Simulation summary

* NbWS₄ (space group #10): SevenNet-0 (machine-learned potential) (remark: doubtful: it includes the strain energy of another functional's geometry) ΔE_mix vs. R-3m NbS₂ and R-3m WS₂ 6.090 meV atom⁻¹